Within LAK on r2SCAN geometries, an O atom (bonded to 3 In and 1 Ga; 2.72 Å from the defect) at an O vacancy (charge +2; the missing O was bonded to 3 In and 1 Ga; nearest metals Ga at 2.0 Å, In at 2.3 Å, In at 2.5 Å, In at 2.7 Å and In at 3.3 Å) in amorphous ternary oxide containing indium and gallium in a mole ratio of 1 to 1 (remark: such values missed their lab check; a learned potential made the glass) is found to have an oxygen-17 quadrupolar coupling C_Q of 1.50 MHz. Within r2SCAN+rVV10, t-phase (P42/nmc) ZrO2 with Al and Y dopants on 6.25% and 6.25% of the cation sites and compensating vacancies on 3.12% of the O sublattice (stress-free, one quasi-random Zr28Al2Y2O62 cell) is found to have an effective CN of Al of 4.0, a mean bond distance of Al to its bonded neighbours of 1.834 Å, an effective CN of Zr of 6.7, a mean bond distance of Zr to its bonded neighbours of 2.150 Å, an effective CN of Y of 7.7 and a mean bond distance of Y to its bonded neighbours of 2.330 Å. the gas-phase reaction In(NEt2)3 + H2O → In(NEt2)2(OH) + HNEt2 was studied in PBE0-D3(BJ) (remark: not checked against measurements; the saddle lies below the separated products; the reactants first form a complex; the barrier from the reactants' complex may be much higher), where its one-step barrier height in enthalpy at 298 K with respect to the free reactants equals -55.0 kJ mol⁻¹ and its single-step activation entropy from isolated reactants at T = 298 K, p = 1 bar equals -170 J/(mol K). Within transition-state theory with Eckart tunneling on CCSD(T)//ωB97X-D3(BJ), the gas-phase formation of Ga(CH3)2Cl and CH4 from Ga(CH3)3 and HCl by protonolysis (remark: the same calculation in ωB97M-V missed its lab check on rates; its basis overbinds saddles with such heavy atoms, so the barrier is probably too low) is found to have a log10 k_HPL at 100 °C (k in cm³/molecule/s) of -16.3, a log10 k_HPL at 200 °C (k in cm³/molecule/s) of -15.6, a log10 k_HPL at 300 °C (k in cm³/molecule/s) of -15.0 and a log10 k_HPL at 400 °C (k in cm³/molecule/s) of -14.7. Within B2GP-PLYP-D3(BJ)//ωB97X-D3(BJ), the gas-phase dissociative ionization e⁻ + Zr(NH2)(NMe2)2 → Zr(NMe2)2 + NH2⁺ + 2 e⁻ (remark: not checked against measurements; a ground state's spin is unsure) is found to have a thermodynamic threshold energy at 0 K of 15.58 eV. Within r2SCAN+rVV10//rev-vdW-DF2, the Hacac/Ru(10-15) adsorption system (Hacac: acetylacetone (enol)) (remark: the same calculation in rev-vdW-DF2 missed its lab check) is found to have a binding energy to the surface (negative if bound) of -2.87 eV and an E_form (ref. CH4(g), H2O(g), H2(g)) of 3.16 eV. The etch step (*O)SiF3 + CH3F(g) → *OCH3 + SiF4(g) (CH3F breaking the last Si-O back bond; once the site has reacted with 2 HF) on amorphous SiO2 surface bearing 4.1 OH per square nanometer (at the Si that starts bonded to F at 1.56, F at 1.57, F at 1.57 and O at 1.60 Å, whose 1.60 Å bond breaks, 1.45 nm² cell) was studied in r2SCAN+rVV10 (remark: not checked against measurements; a better way to the gas may need less; one patch of a glass that a learned potential made; one site of one small amorphous model; the surface is metastable, as it has a lower form), where its E_des of the gaseous product equals 0.39 eV. Within PBEsol on r2SCAN geometries, dissolved Si in Ta2N (P-31m) (rich limits set by the pure elements or spontaneous vacancies, ignoring other compounds) (remark: not checked against measurements) is found to have an equilibrium interstitial diffusion activation energy Q in the Ta-rich limit, measured from its lowest-energy site of 4.20 eV and an equilibrium interstitial diffusion activation energy Q in the N-rich limit, measured from its lowest-energy site of 5.13 eV. Within r2SCAN on r2SCAN+rVV10 geometries, a Cl atom (in ClMoO2; bonded to Mo) of the adsorbed product of the step S-H* + MoO2Cl2 → S-MoO2Cl* + HCl on zinc-blende ZnS(110), with one H2S for each top Zn, a third of them split into SH and H (coverage 0.82 per nm²) (remark: the surface is metastable, as it has a lower form; the product may have lower forms) is found to have a Cl Bader charge (ground state) of -0.51 e, a Bader charge on Cl in the core-hole state, including the charge of the hole of 0.11 e and a Bader electrons gained by the adsorbate upon core-hole creation (overestimates the charge transfer) of 0.30. the reaction TiBr4(g) + 13/3 Al(CH3)3(g) + 13/2 H2(g) → Al3Ti(s) + 4/3 AlBr3(g) + 13 CH4(g) was studied in RPBE//rev-vdW-DF2 (remark: this method missed its lab check, putting depositions too far uphill), where its ΔE_elec of reaction equals -9.81 eV, its ΔG at 200 °C with each gas at 1 bar equals -8.93 eV, its ΔG at 300 °C with each gas at 1 bar equals -8.97 eV and its ΔG at 400 °C with each gas at 1 bar equals -8.97 eV. Within LAK on r2SCAN geometries, an O atom (of a hydroxyl; neighbours Zn at 2.07 Å (which has 4 O), In at 2.16 Å (5 O), In at 2.20 Å (6 O); H at 0.966 Å; 0.97 Å from the defect) at interstitial H (charge +1; as a hydroxyl; nearest metals Zn at 2.5 Å, Zn at 2.6 Å, In at 2.6 Å, In at 2.6 Å and Zn at 2.8 Å) in amorphous ternary oxide containing indium and zinc in a mole ratio of 1 to 2 (remark: such values missed their lab check; a learned potential made the glass) is found to have an oxygen-17 quadrupolar coupling C_Q of -7.14 MHz and an asymmetry η_Q of the quadrupole coupling tensor of 0.24. Within r2SCAN with half a core hole, an O atom (neighbours Ga at 1.93 Å (which has 5 O), In at 2.16 Å (6 O), In at 2.20 Å (6 O)) in amorphous InGaZnO4 (defect-free, quenched sample 4, 1 eV broadening, energy scale calibrated to ZnO's measured peak) (remark: such values missed their lab check; a learned potential made the glass) is found to have an O K-edge absorption onset at a cross section of 0.25 Mb of 531.43 eV, a spectral centroid E_c of the oxygen K-edge absorption in the range 528 to 548 eV of 538.54 eV, a photon energy of the 1st of 3 absorption maxima at the oxygen K edge of 533.1 eV, an energy position of oxygen K-edge XANES peak 2 of 3 of 536.9 eV and a photon energy at the 3rd of 3 O K-edge absorption maxima of 541.0 eV. The O atom (of those within 4 Å) whose 1s level changes most at interstitial H (charge -1) in amorphous In-Ga-Zn oxide (In:Ga:Zn = 3:1:2) was studied in LAK ΔSCF on r2SCAN geometries (remark: not checked against measurements; a learned potential made the glass; some sites aren't minima in HSE06; some sites include a lasting rearrangement of the glass; most sites probably have a lower form), where its O 1s XPS BE shift variability between sites (1 SD, n = 22) equals 0.32 eV. The reaction C4H9S* + H2 → BuSH + H* at a full inhibitor layer of butanethiol (bound by BuSH + OH* → C4H9S* + H2O; 3.1 per nm²) on amorphous Ta2O5 surface bearing 4.7 OH groups per nm² (1.27 nm² cell, gas at 10 Pa) was studied in transition-state theory on rev-vdW-DF2//r2SCAN+rVV10 (remark: r2SCAN+rVV10 missed its lab check on layers' densities and losses; one patch of a glass that a learned potential made; the slab has a lower form), where its log10(net TOF / s⁻¹) at 150 °C, without competing reactions equals -11.8, its log10(net TOF / s⁻¹) at 250 °C, without competing reactions equals -9.1, its log10(net TOF / s⁻¹) at 350 °C, without competing reactions equals -7.2 and its log10(net TOF / s⁻¹) at 450 °C, without competing reactions equals -5.9. Within r2SCAN+rVV10, a surface Mo atom (bonded to 2 O and 10 Mo, and to S of the adsorbate; 1.0 Å below the adsorbate-free surface's top heavy atom) beside intact adsorbed HexSH on Mo(110) with one threefold-site O atom per two top-layer Mo atoms (2×1 periodicity) (coverage 0.89 per nm²) (remark: at best metastable, as a reacted form is lower) is found to have a minimum Mo–O bond length of 2.05 Å, a longest Mo–O bond of 2.10 Å, a d_min(Mo–Mo) of 2.64 Å, a maximum bond distance r_max(Mo–Mo) of 3.20 Å and a Mo(surface)-S(adsorbate) bond distance of 2.51 Å. Within r2SCAN+rVV10, a free-standing (111) film of 5 cation layers cut from polar orthorhombic (Pca21) Hf0.5Zr0.5O2 (polar axis c, Hf and Zr in alternate planes, with 1 H2O taken up on each face per 45 Å² cell) (remark: not checked against measurements) is found to have a polar displacement in the middle of the film as a fraction of the bulk value, along the bulk displacement direction of 74 %, a magnitude of the in-plane relative cation–anion displacement in the middle of the slab of 0.214 Å and a polar shift of the cation sublattice against the anion sublattice at the slab center, toward the positive face of 0.063 Å.